DFT results

- CaNb$_2$O$_6$ (calcium metaniobate) (C2/m, no. 12), (001)-plane biaxial strain: +1%: MACE-MPA-0 (machine-learned potential) energy relative to the unstrained cell 1.760 meV/atom, mean in-plane stress, positive in tension 1.954 GPa
- Ge$_2$SiSn (P3m1, no. 156), (0001)-plane biaxial strain: +1%: GFN1-xTB (tight binding) energy relative to the unstrained cell 1.849 meV/atom, mean in-plane stress, positive in tension 1.180 GPa